Crystal, Space group, System, Theory, Result
Ag9Au17Bi, "Imm2, orthorhombic", dilute Bi solute, r2SCAN meta-GGA, solution energy E_sol of the solute 0.74 eV; dopant solution energy at the solubility limit 0.74 eV; volume change per dopant atom 11.5 Å^3; binding energy E_bind between a dopant atom and a vacancy 0.28 eV
Ta35MoN18, "Cm, monoclinic", dilute Mo solute, r2SCAN meta-GGA, solution energy E_sol of the solute 0.69 eV; dopant solution energy at the solubility limit 0.77 eV; volume change per dopant atom -1.6 Å^3; binding energy E_bind between a dopant atom and a vacancy 0.41 eV
BaAg35, "P-6m2, hexagonal", dilute Ba solute, r2SCAN meta-GGA, solution energy E_sol of the solute 0.96 eV; dopant solution energy at the solubility limit 2.01 eV; volume change per dopant atom 25.4 Å^3
Nb15AlC16, "Im-3m, cubic", dilute Al solute, r2SCAN meta-GGA, solution energy E_sol of the solute 0.45 eV; dopant solution energy at the solubility limit 0.84 eV; volume change per dopant atom -3.0 Å^3; binding energy E_bind between a dopant atom and a vacancy -0.06 eV